## YIr3B2 (P6/mmm)
r2SCAN meta-GGA results
magnetic moment: 0.00 μB/atom